Simulation summary

crystal	symmetry	case	theory	remark	formation energy [eV]
Yb3Cu4Si4	C2/m	neutral Yb-on-Cu antisite, 33-atom cell, from the pure elements	DFT-r2SCAN	-	1.14
Hf₂TaMoSi₂ (hafnium tantalum molybdenum silicide)	No. 31	v_Si⁰ (next to 5 Hf, 1 Mo and 3 Ta), 24-atom cell, from the pure elements	SCAN+rVV10	doubtful: it includes the strain energy of another functional's geometry	4.39
Ti6Ru7Al16	Fm-3m	neutral Al vacancy (13-fold site), 29-atom cell, from the pure elements	DFT-r2SCAN	-	2.72
MgZr₃C₂ (magnesium zirconium carbide)	No. 194	Mg_Zr⁰ (6-fold site), 36-atom cell, from the pure elements	PET-MAD-S 1.6 (machine-learned potential)	-	2.84